Simulation summary

* perovskite BaZrO3 with 1 Sc for Zr and 1 Nb for Zr in 8 formula units, lowest arrangement found, stress-free, space group C2/m: r²SCAN+rVV10 (remark: not checked against measurements; its symmetry isn't settled) normalized projection of the VBM onto O atoms 0.99, fractional contribution of niobium to the conduction band edge 0.51, fractional contribution of zirconium to the conduction band edge 0.37, fractional contribution of oxygen to the conduction band edge 0.09
* 8-formula-unit BaTiO₃ perovskite supercell with 2 Ca substituted for Ba and 2 Hf for Ti, one special quasirandom structure, stress-free, monoclinic Cm: r²SCAN+rVV10 (remark: not checked against measurements) normalized projection of the VBM onto O atoms 0.99, fractional contribution of titanium to the conduction band edge 0.84, fractional contribution of hafnium to the conduction band edge 0.08, fractional contribution of oxygen to the conduction band edge 0.05